DFT results

Within r2SCAN+U, magnesiochromite (MgCr$_{2}$O$_{4}$) is found to have an average Bader volume of Mg of 5.2 Å^3, an average Bader volume of Cr of 7.6 Å^3 and an average Bader volume of O of 13.0 Å^3.
tetragonal Ti$_{4}$CoGa$_{3}$ [P4/mmm] was studied in r2SCAN, where its average Bader volume of Ti equals 11.4 Å^3, its average Bader volume of Co equals 16.3 Å^3 and its average Bader volume of Ga equals 19.2 Å^3.
Within r2SCAN, monoclinic Ti$_{5}$P$_{2}$ [C2/c] is found to have an average Bader volume of Ti of 12.9 Å^3 and an average Bader volume of P of 21.5 Å^3.
Within r2SCAN+U, orthorhombic Pu(HF$_{2}$)F$_{2}$ [Cmcm] is found to have an average Bader volume of Pu of 17.3 Å^3, an average Bader volume of H of 0.9 Å^3 and an average Bader volume of F of 15.0 Å^3.
Mn2FeSe4 [C2/m] was studied in r2SCAN, where its average Bader volume of Mn equals 11.3 Å^3, its average Bader volume of Fe equals 11.1 Å^3 and its average Bader volume of Se equals 26.4 Å^3.
TlCdFe2I8 [P1] was studied in r2SCAN+U+rVV10, where its average Bader volume of Tl equals 35.0 Å^3, its average Bader volume of Cd equals 19.0 Å^3, its average Bader volume of Fe equals 15.3 Å^3 and its average Bader volume of I equals 47.9 Å^3.
monoclinic FeGa$_{2}$Cl$_{6}$ [C2/c] was studied in r2SCAN+U+rVV10, where its average Bader volume of Fe equals 11.8 Å^3, its average Bader volume of Ga equals 15.1 Å^3 and its average Bader volume of Cl equals 30.2 Å^3.
Within r2SCAN, tetragonal YbNi$_{2}$Si$_{2}$ [I4/mmm] is found to have an average Bader volume of Yb of 14.5 Å^3, an average Bader volume of Ni of 13.9 Å^3 and an average Bader volume of Si of 15.5 Å^3.
tetragonal Ba$_{2}$Mg$_{4}$GeSi$_{3}$ [P$\bar{4}$m2] was studied in r2SCAN, where its average Bader volume of Ba equals 27.9 Å^3, its average Bader volume of Mg equals 7.3 Å^3, its average Bader volume of Ge equals 33.9 Å^3 and its average Bader volume of Si equals 41.6 Å^3.
Within r2SCAN, tetragonal ZrFe$_{4}$B$_{4}$ [P4$_{2}$/nmc] is found to have an average Bader volume of Zr of 12.0 Å^3, an average Bader volume of Fe of 9.9 Å^3 and an average Bader volume of B of 8.1 Å^3.
Rb₂HgSnTe₄ [I-42m] was studied in r2SCAN+rVV10, where its average Bader volume of Rb equals 27.3 Å^3, its average Bader volume of Hg equals 27.9 Å^3, its average Bader volume of Sn equals 24.4 Å^3 and its average Bader volume of Te equals 44.9 Å^3.
Within r2SCAN, orthorhombic Pb$_{3}$UO$_{6}$ [Pnma] is found to have an average Bader volume of Pb of 24.6 Å^3, an average Bader volume of U of 14.3 Å^3 and an average Bader volume of O of 14.7 Å^3.
monoclinic CsSi$_{2}$P$_{3}$ [C2/c] was studied in r2SCAN, where its average Bader volume of Cs equals 35.8 Å^3, its average Bader volume of Si equals 9.1 Å^3 and its average Bader volume of P equals 31.2 Å^3.
Mg4P2O [I4/mmm] was studied in r2SCAN, where its average Bader volume of Mg equals 5.6 Å^3, its average Bader volume of P equals 35.8 Å^3 and its average Bader volume of O equals 14.5 Å^3.
Gd3MnGaS7 [P63] was studied in r2SCAN, where its average Bader volume of Gd equals 16.7 Å^3, its average Bader volume of Mn equals 10.7 Å^3, its average Bader volume of Ga equals 11.5 Å^3 and its average Bader volume of S equals 26.0 Å^3.
Within r2SCAN, monoclinic RhBiSb [P2$_{1}$/c] is found to have an average Bader volume of Rh of 19.5 Å^3, an average Bader volume of Bi of 25.8 Å^3 and an average Bader volume of Sb of 25.0 Å^3.
Within r2SCAN+rVV10, C10H17N3PbS2 [P-1] is found to have an average Bader volume of N of 12.7 Å^3, an average Bader volume of H of 5.6 Å^3, an average Bader volume of Pb of 24.7 Å^3, an average Bader volume of C of 9.7 Å^3 and an average Bader volume of S of 28.6 Å^3.
hexagonal TiVAl [P6$_{3}$/mmc] was studied in r2SCAN, where its average Bader volume of Ti equals 12.3 Å^3, its average Bader volume of V equals 16.6 Å^3 and its average Bader volume of Al equals 17.8 Å^3.
Within r2SCAN+rVV10, C16H24B2P2 [P-1] is found to have an average Bader volume of C of 11.3 Å^3, an average Bader volume of H of 7.9 Å^3, an average Bader volume of B of 4.0 Å^3 and an average Bader volume of P of 10.5 Å^3.
Within r2SCAN, CuInSeS [Cc] is found to have an average Bader volume of Cu of 14.9 Å^3, an average Bader volume of In of 20.0 Å^3, an average Bader volume of Se of 30.2 Å^3 and an average Bader volume of S of 26.2 Å^3.
CsK2IrO4 [I4/mmm] was studied in r2SCAN, where its average Bader volume of Cs equals 32.2 Å^3, its average Bader volume of K equals 20.1 Å^3, its average Bader volume of Ir equals 18.4 Å^3 and its average Bader volume of O equals 16.9 Å^3.
Na2PaCl6 [P42/mnm] was studied in r2SCAN+rVV10, where its average Bader volume of Na equals 9.1 Å^3, its average Bader volume of Pa equals 19.7 Å^3 and its average Bader volume of Cl equals 35.5 Å^3.
monoclinic NaHIBr [Cm] was studied in r2SCAN+rVV10, where its average Bader volume of Na equals 10.1 Å^3, its average Bader volume of H equals 4.6 Å^3, its average Bader volume of I equals 52.0 Å^3 and its average Bader volume of Br equals 42.6 Å^3.
Within r2SCAN, rhombohedral Mn$_{2}$CrVSe$_{6}$ [R3] is found to have an average Bader volume of Mn of 11.2 Å^3, an average Bader volume of Cr of 11.0 Å^3, an average Bader volume of V of 10.9 Å^3 and an average Bader volume of Se of 26.9 Å^3.
Y2RhCu [P21/m] was studied in r2SCAN, where its average Bader volume of Y equals 16.7 Å^3, its average Bader volume of Rh equals 29.4 Å^3 and its average Bader volume of Cu equals 22.9 Å^3.
NiNb4S8 [P63/mmc] was studied in r2SCAN, where its average Bader volume of Ni equals 10.3 Å^3, its average Bader volume of Nb equals 12.9 Å^3 and its average Bader volume of S equals 21.3 Å^3.
monoclinic Na$_{4}$Sr$_{2}$GeP$_{4}$ [Cc] was studied in r2SCAN+rVV10, where its average Bader volume of Na equals 10.9 Å^3, its average Bader volume of Sr equals 19.6 Å^3, its average Bader volume of Ge equals 16.2 Å^3 and its average Bader volume of P equals 42.6 Å^3.
Within r2SCAN+rVV10, orthorhombic ordered Hg$_{0.25}$Cd$_{0.75}$S [Pmn2$_{1}$] is found to have an average Bader volume of Hg of 25.1 Å^3, an average Bader volume of Cd of 20.5 Å^3 and an average Bader volume of S of 28.7 Å^3.
FeSi [Pm-3m] was studied in r2SCAN, where its average Bader volume of Fe equals 10.8 Å^3 and its average Bader volume of Si equals 9.5 Å^3.
monoclinic BaPt$_{4}$Sb$_{6}$ [C2/c] was studied in r2SCAN+rVV10, where its average Bader volume of Ba equals 26.0 Å^3, its average Bader volume of Pt equals 25.4 Å^3 and its average Bader volume of Sb equals 23.7 Å^3.
monoclinic La$_{6}$Ge$_{2}$SbTe$_{3}$ [C2/m] was studied in r2SCAN+rVV10, where its average Bader volume of La equals 24.4 Å^3, its average Bader volume of Ge equals 38.4 Å^3, its average Bader volume of Sb equals 43.0 Å^3 and its average Bader volume of Te equals 43.8 Å^3.
Y6Rh2Bi [Immm] was studied in r2SCAN, where its average Bader volume of Y equals 21.7 Å^3, its average Bader volume of Rh equals 33.3 Å^3 and its average Bader volume of Bi equals 45.8 Å^3.